Simulation summary

PET-OMat-S (machine-learned potential) run on trigonal Be1 Se2 Zn1 (space group P3m1) (remark: without LO-TO splitting) finished: highest-frequency Γ mode without LO–TO splitting = 496 cm⁻¹